[r2SCAN+rVV10 with HSE06 band edges] F-43m GaN(100) on F-43m BP(100), fit 2: valence offset (film less substrate) = -1.93 eV
[r2SCAN+rVV10 with HSE06 band edges] Fm-3m Li2Te(110)/I-42d CuInSe2(110) heterointerface: valence offset (film less substrate) = -0.53 eV, conduction offset (film less substrate) = 1.65 eV
[r2SCAN+rVV10 with HSE06 band edges] I-42d CuInS2(110)/I-42d CuGaSe2(110) heterointerface: valence offset (film less substrate) = -0.26 eV
[r2SCAN+rVV10 with HSE06 band edges] Pnnm FeP2(001) on Pnma LaInO3(110): valence offset (film less substrate) = 2.09 eV, conduction offset (film less substrate) = -0.64 eV
[r2SCAN+rVV10 with HSE06 band edges] I-42d ZnSiAs2(100)/P-4m2 AlInP2(001) [zincblende (100)] heterointerface, lattice match 4 (remark: not checked against measurements): valence offset (film less substrate) = 0.59 eV, conduction offset (film less substrate) = 0.09 eV
[r2SCAN+rVV10 with HSE06 band edges] P-4m2 CdZnTe2(001) [zincblende (100)]/Pn-3m Cu2O(110) heterointerface: valence offset (film less substrate) = 0.06 eV, conduction offset (film less substrate) = -0.36 eV
[r2SCAN+rVV10] I-42d AgGaSe2(101) on I-42d CdGeAs2(101), fit 2 (remark: this method missed its lab check): valence offset (film less substrate) = -0.85 eV, conduction offset (film less substrate) = -0.15 eV
[r2SCAN+rVV10] F-43m GaN(110)/F-43m SiC(110) heterointerface: valence offset (film less substrate) = -0.79 eV; vs expt.: the interface of SiC with GaN: valence band offset 1.02 eV (in size, on 6H-SiC, type-II)
[r2SCAN+rVV10 with HSE06 band edges] Fm-3m HfO2(111)/I4/mmm Pr2O2Te(101) heterointerface (remark: 4f levels left out): valence offset (film less substrate) = -4.71 eV, conduction offset (film less substrate) = -1.53 eV
[r2SCAN+rVV10 with HSE06 band edges] R-3m Ba2NF(10-14)/P-4m2 AlInAs2(100) [zincblende (110)] heterointerface: valence offset (film less substrate) = 0.44 eV, conduction offset (film less substrate) = 0.88 eV
[r2SCAN+rVV10 with HSE06 band edges] I-43m Li3NbO4(110)/Fd-3m Mg2GeO4(110) heterointerface: valence offset (film less substrate) = 0.26 eV, conduction offset (film less substrate) = 0.49 eV
[r2SCAN+rVV10 with HSE06 band edges] R-3m YOF(0001)/P-3m1 Ge2Sb2Te5(0001) heterointerface: valence offset (film less substrate) = -2.98 eV, conduction offset (film less substrate) = 3.35 eV
[r2SCAN+rVV10 with dielectric-dependent hybrid r2SCAN band edges] I-42d ZnGeAs2(100)/I-42d MgSiAs2(100) heterointerface, lattice match 3 (remark: not checked against measurements): valence offset (film less substrate) = 0.77 eV, conduction offset (film less substrate) = -0.22 eV
[r2SCAN+rVV10 with dielectric-dependent hybrid r2SCAN band edges] F-43m GaP(110)/F-43m CuBr(110) heterointerface (remark: not checked against measurements): valence offset (film less substrate) = 0.28 eV, conduction offset (film less substrate) = -0.09 eV
[r2SCAN+rVV10 with HSE06 band edges] P63/mmc CaIn2P2(0001)/Pnma YF3(101) heterointerface: valence offset (film less substrate) = 6.95 eV, conduction offset (film less substrate) = -2.22 eV
[r2SCAN+rVV10 with HSE06 band edges] P63/mmc InGaO3(10-10) on P63/mmc YSF(0001): valence offset (film less substrate) = -1.26 eV, conduction offset (film less substrate) = -1.49 eV